First-principles data

WC-type molybdenum monocarbide by vdW-DF-cx -> bulk modulus 366 GPa
CsNaPo (P4/nmm) by DFT (PBEsol) -> bulk modulus 15 GPa
zirconium carbide (Zr6C) (P-31m) by HISS -> bulk modulus 112 GPa
intermetallic ScAgAlSn (Pmmm) by DFT (PBEsol) -> bulk modulus 89 GPa
barium metatitanate (Pm-3m), external pressure of 12 GPa by PET-OMat-S (machine-learned potential) -> bulk modulus 211 GPa; vs measured: BaTiO3 (cubic perovskite, Pm-3m) at ambient pressure: bulk modulus 200 GPa
C8Hf3Si5 (P3m1) by PET-OMAD-S (machine-learned potential) -> bulk modulus 176 GPa
ScPdGa (P63/mmc) by DFT (r2SCAN) -> bulk modulus 116 GPa
WSTe (F-43m) by SevenNet-0 (machine-learned potential) -> bulk modulus 35 GPa
C32H26N2O4 (P-1) by rVV10 -> bulk modulus 16 GPa
MoCrGaC (P-3m1) by DFT (PBEsol) -> bulk modulus 197 GPa
intermetallic RhPd3 (Pmmn), in the unit cell of RhNi3 by DFT (r2SCAN) -> bulk modulus 642 GPa
ordered In0.5Al0.5Ni (P4/mmm) by SevenNet-l3i5 (machine-learned potential) -> bulk modulus 129 GPa